First-principles data

InTeO₃H in P1̄, #2 / DFT-PBEsol / formation energy: -0.91 eV per atom